clean Cu(111), reaction CH3O3S* → CH3O2S* + O* at a full inhibitor layer of methanesulfonic acid (bound by MeSO3H → CH3SO3* + ½ H2; 5.4 per nm²), simulation cell cross-section 1.48 nm²; rev-vdW-DF2//r2SCAN+rVV10 (remark: r2SCAN+rVV10 missed its lab check on layers' densities and losses; other bonds change too; the initial surface has a lower form); activation barrier: 1.47 eV
amorphous Si$_{3}$N$_{4}$ with surface densities of 4.3 NH$_{2}$ and 4.3 NH per nm², reaction [C2H3O2]* + Hf(OtBu)4 → OtBu* + [C2H3O2]Hf(OtBu)3 (Hf(OtBu)4 = tetrakis(tert-butoxo)hafnium) at a full inhibitor layer of acetic acid (bound by AcOH + NH2* → C2H3O2* + NH3; 4.3 per nm²), simulation cell cross-section 1.16 nm²; r2SCAN+rVV10 (remark: not checked against measurements; a higher saddle may lie on the way; crowded by its periodic images; from a constrained structure, not a true saddle; its edge-sharing tetrahedra may be unusually reactive; one patch of a glass that a learned potential made; the slab has a lower form); activation barrier (from the adsorbed state): 2.71 eV
H-covered GaN(0001) surface, reaction NH3(g) + H* → NH2* + H2(g) (exchange with a surface group; the molecule's H atom bonds to the surface group's H atom, and the rest of the molecule stays on the surface) at a surface Ga atom, three out of four top-layer atoms carry H, 1.05 nm² simulation cell; HSE06-D3(BJ)//r2SCAN+rVV10 (remark: not checked against measurements); activation barrier (from the adsorbed state): 1.80 eV; transition-state energy (relative to the separated reactants): -0.20 eV; reverse barrier (from the adsorbed products): 0.42 eV
bare Mo(110), reaction AcOH → C2H3O2* + H* (by C-H scission; AcOH = acetic acid), 1.12 nm² cell; RPBE//r2SCAN+rVV10 (remark: r2SCAN+rVV10 missed its lab check on barriers; the adsorbed molecule has a nearly broken bond); activation barrier (from the adsorbed state): 0.81 eV